Calculated properties

VSnS2Se2 [Pm], (100) in-plane biaxial strain of +4.5%
functional: LDA
total magnetic moment per atom: 0.07 μ_B/atom

CrNi6Sn [P4/mmm]
functional: PBEsol+SOC
total magnetic moment per atom: 0.23 μ_B/atom

hafnium vanadium titanium oxide Hf2VTiO8 [C222]
functional: PBEsol
total magnetic moment per atom: 0.08 μ_B/atom

intermetallic MnPt14Sn [P4/mmm]
functional: HSE06
total magnetic moment per atom: 0.49 μ_B/atom

TlMnBr3 [Pm-3m], on the lattice of TlMnCl3
functional: PBEsol
total magnetic moment per atom: 0.00 μ_B/atom

W3FeS4 [P-1]
functional: HSE06
total magnetic moment per atom: 0.50 μ_B/atom

intermetallic Mn4Fe2PtNi3 [P4mm]
functional: PBEsol
total magnetic moment per atom: 1.36 μ_B/atom

Bi3RuFe2O9 [P-3m1]
functional: GAM
total magnetic moment per atom: 0.73 μ_B/atom